{"formula": "Ti2ZrN3", "sg": "Immm", "case": "(001) in-plane biaxial strain of -3%, no out-of-plane cell relaxation", "xc": "r2SCAN meta-GGA", "mean distance to the nearest neighbour [Å]": 2.089, "shortest distance from N to its first shell of neighbours [Å]": 2.071, "longest distance from N to its first shell of neighbours [Å]": 2.211}
{"formula": "PdNiSi4", "sg": "R-3m", "case": "on the lattice of CoNiSi4", "xc": "GGA-PBEsol", "mean distance to the nearest neighbour [Å]": 2.258, "mean distance from the Pd site to its 8 nearest neighbours [Å]": 2.357}
{"formula": "rutile GeO2", "observed": "a = 4.39, c = 2.86 Å (rutile)", "xc": "GGA-PBEsol", "mean distance to the nearest neighbour [Å]": 1.885, "lattice constant a [Å]": 4.430, "lattice constant c [Å]": 2.886, "mean distance from the Ge site to its 6 nearest neighbours [Å]": 1.897}
{"formula": "fluorite-type NiSi2", "case": "(001) in-plane biaxial strain of +2.4%, no out-of-plane cell relaxation", "xc": "GGA-PBE", "mean distance to the nearest neighbour [Å]": 2.398, "shortest distance from Si to its first shell of neighbours [Å]": 2.398, "longest distance from Si to its first shell of neighbours [Å]": 2.398}
{"formula": "Hf2SSe2Te", "sg": "P3m1", "case": "fixed Mo2SSe2Te cell", "xc": "rev-vdW-DF2", "mean distance to the nearest neighbour [Å]": 2.618, "mean distance from the Hf site to its 6 nearest neighbours [Å]": 2.661}
{"formula": "NiPdPtFe", "sg": "P2/m", "case": "+4.5% [100] uniaxial strain, lateral dimensions fixed", "xc": "GGA-PBEsol", "mean distance to the nearest neighbour [Å]": 2.639, "shortest distance from Ni to its first shell of neighbours [Å]": 2.639, "longest distance from Ni to its first shell of neighbours [Å]": 2.724}
{"formula": "Zn2SSe", "case": "2D sheet", "xc": "GGA-PBEsol", "mean distance to the nearest neighbour [Å]": 2.454, "height between the outermost atoms [Å]": 2.978, "lattice constant a [Å]": 3.530, "mean distance from the Zn site to its first shell of neighbours [Å]": 2.508}
{"formula": "SrBa3Si8", "sg": "Cmmm", "case": "(001) in-plane biaxial strain of +1.6%, no out-of-plane cell relaxation", "xc": "GGA-PBEsol", "mean distance to the nearest neighbour [Å]": 2.724, "shortest distance from Sr to its first shell of neighbours [Å]": 3.371, "longest distance from Sr to its first shell of neighbours [Å]": 3.477}
{"formula": "WNbSe4", "case": "2D sheet, biaxial strain ε_∥ = +1.5%", "xc": "GGA-PBE", "mean distance to the nearest neighbour [Å]": 2.572, "height between the outermost atoms [Å]": 3.367, "shortest distance from W to its first shell of neighbours [Å]": 2.556, "longest distance from W to its first shell of neighbours [Å]": 2.581}
{"formula": "PtPdSi2", "sg": "Pmn21", "case": "+3% uniaxial strain along [010], other dimensions held", "xc": "r2SCAN meta-GGA", "mean distance to the nearest neighbour [Å]": 2.441, "shortest distance from Si to its first shell of neighbours [Å]": 2.433, "longest distance from Si to its first shell of neighbours [Å]": 2.888}
{"formula": "hexagonal ZnTe", "sg": "P63mc", "case": "(0001) in-plane biaxial strain of +3%, no out-of-plane cell relaxation", "xc": "GGA-PBEsol", "mean distance to the nearest neighbour [Å]": 2.664, "shortest distance from Te to its first shell of neighbours [Å]": 2.664, "longest distance from Te to its first shell of neighbours [Å]": 2.687}
{"formula": "In3ScB3", "sg": "R3m", "case": "(0001) in-plane biaxial strain of +4.5%, no out-of-plane cell relaxation", "xc": "GGA-PBEsol", "mean distance to the nearest neighbour [Å]": 2.073, "shortest distance from In to its first shell of neighbours [Å]": 2.323, "longest distance from In to its first shell of neighbours [Å]": 2.501}
{"formula": "TlYO3", "sg": "R32", "case": "fixed YInO3 cell", "xc": "GGA-PBE", "mean distance to the nearest neighbour [Å]": 2.195, "mean distance from the Tl site to its 6 nearest neighbours [Å]": 2.287}
{"formula": "Ag6InSn", "sg": "Pmm2", "case": "+1.5% biaxial strain in the (100) plane, other dimensions held", "xc": "r2SCAN meta-GGA", "mean distance to the nearest neighbour [Å]": 2.924, "shortest distance from Ag to its first shell of neighbours [Å]": 2.882, "longest distance from Ag to its first shell of neighbours [Å]": 3.133}
{"formula": "Sc3BPb", "sg": "Pm-3m", "case": "+4.5% shear strain between [110] and [001]", "xc": "r2SCAN meta-GGA", "mean distance to the nearest neighbour [Å]": 2.519, "shortest distance from B to its first shell of neighbours [Å]": 2.336, "longest distance from B to its first shell of neighbours [Å]": 2.336}
{"formula": "Mg4YSr", "sg": "P63mc", "case": "fixed SrCaMg4 cell", "xc": "GGA-PBEsol", "mean distance to the nearest neighbour [Å]": 3.271, "mean distance from the Y site to its 16 nearest neighbours [Å]": 3.712}
{"formula": "Pb2TiSnO6", "sg": "P4mm", "case": "-3.6% uniaxial strain along [001], other dimensions held", "xc": "DFT-LDA", "mean distance to the nearest neighbour [Å]": 2.030, "shortest distance from Ti to its first shell of neighbours [Å]": 1.784, "longest distance from Ti to its first shell of neighbours [Å]": 1.936}
{"formula": "MoNbTe4", "case": "2D sheet", "xc": "GGA-PBE", "mean distance to the nearest neighbour [Å]": 2.776, "height between the outermost atoms [Å]": 4.253, "lattice constant a [Å]": 3.351, "lattice constant b [Å]": 6.566, "mean distance from the Nb site to its 8 nearest neighbours [Å]": 2.865}
{"formula": "2H-GaP", "case": "(0001) in-plane biaxial strain of -1.5%, no out-of-plane cell relaxation", "xc": "GGA-PBE", "mean distance to the nearest neighbour [Å]": 2.356, "shortest distance from Ga to its first shell of neighbours [Å]": 2.356, "longest distance from Ga to its first shell of neighbours [Å]": 2.379}
{"formula": "LaN", "sg": "Fm-3m", "case": "fixed HoN cell", "xc": "GGA-PBEsol", "mean distance to the nearest neighbour [Å]": 2.407, "mean distance from the La site to its 6 nearest neighbours [Å]": 2.407}
{"formula": "GaBi2SbTe6", "case": "2D sheet, fixed Bi2InSbTe6 cell", "xc": "r2SCAN meta-GGA", "mean distance to the nearest neighbour [Å]": 2.854, "height between the outermost atoms [Å]": 7.836, "mean distance from the Ga site to its 6 nearest neighbours [Å]": 3.166}
{"formula": "MoRuSi4", "sg": "Cmme", "case": "fixed NbMoSi4 cell", "xc": "GGA-PBE", "mean distance to the nearest neighbour [Å]": 2.552, "mean distance from the Ru site to its 10 nearest neighbours [Å]": 2.668}
{"formula": "Al4Ni3Pt", "sg": "R3", "case": "fixed PtNi3Ga4 cell", "xc": "GGA-PBE", "mean distance to the nearest neighbour [Å]": 2.472, "mean distance from the Al site to its 13 nearest neighbours [Å]": 2.733}
{"formula": "In2O3", "sg": "R-3c", "case": "on the lattice of Ti2O3", "xc": "DFT-LDA", "mean distance to the nearest neighbour [Å]": 1.949, "mean distance from the In site to its 6 nearest neighbours [Å]": 2.018}
{"formula": "Ga8N5As3", "sg": "P3m1", "case": "fixed Ga8N5P3 cell", "xc": "rev-vdW-DF2", "mean distance to the nearest neighbour [Å]": 2.142, "mean distance from the As site to its 3 nearest neighbours [Å]": 2.626}
{"formula": "Ta2O5", "sg": "Pmm2", "case": "[100]–[001] shear strain: +4.5%", "xc": "GGA-PBEsol", "mean distance to the nearest neighbour [Å]": 1.929, "shortest distance from Ta to its first shell of neighbours [Å]": 1.915, "longest distance from Ta to its first shell of neighbours [Å]": 2.329}
{"formula": "Zn3HgS4", "sg": "P-4m2", "case": "(001) in-plane biaxial strain of +2.4%, no out-of-plane cell relaxation", "xc": "GGA-PBEsol", "mean distance to the nearest neighbour [Å]": 2.389, "shortest distance from S to its first shell of neighbours [Å]": 2.361, "longest distance from S to its first shell of neighbours [Å]": 2.557}
{"formula": "Fe", "sg": "I4/mmm", "case": "+1.6% [100] uniaxial strain, lateral dimensions fixed", "xc": "GGA-PBE", "mean distance to the nearest neighbour [Å]": 2.418, "shortest distance from Fe to its first shell of neighbours [Å]": 2.418, "longest distance from Fe to its first shell of neighbours [Å]": 2.520}
{"formula": "HfTi3S8", "sg": "P-4m2", "case": "on the lattice of HfZr3S8", "xc": "GGA-PBE", "mean distance to the nearest neighbour [Å]": 2.489, "mean distance from the Ti site to its 4 nearest neighbours [Å]": 2.476}
{"formula": "Al4TeSe2S", "sg": "P3m1", "case": "on the lattice of Ga4TeSe2S", "xc": "PBE+D3(BJ)", "mean distance to the nearest neighbour [Å]": 2.479, "mean distance from the Al site to its 4 nearest neighbours [Å]": 2.502}
{"formula": "CuMnCl4", "sg": "Cmmm", "xc": "GGA-PBEsol", "remark": "doubtful", "mean distance to the nearest neighbour [Å]": 2.390, "lattice constant a [Å]": 7.910, "lattice constant b [Å]": 8.495, "lattice constant c [Å]": 3.556}
{"formula": "wurtzite InSb", "sg": "P63mc", "case": "(10-10) in-plane biaxial strain of +2%, no out-of-plane cell relaxation", "xc": "GGA-PBE", "mean distance to the nearest neighbour [Å]": 2.898, "shortest distance from Sb to its first shell of neighbours [Å]": 2.898, "longest distance from Sb to its first shell of neighbours [Å]": 2.929}